{"formula": "Al3PAs2", "sg": "Imm2", "case": "[010] axis strained uniaxially by +2%", "xc": "DFT (LDA)", "conduction-band effective mass [m0]": 0.35}